Computed values

With DFT (PBEsol), we obtain for Sc$_{2}$MnFeCoAl in P2$_{1}$/m (SL with (m, n) = (1, 1)) a mean nearest-neighbour (NN) distance of manganese for a coordination number of 6 of 2.464 angstrom and a mean nearest-neighbour (NN) distance of iron for a coordination number of 6 of 2.455 angstrom.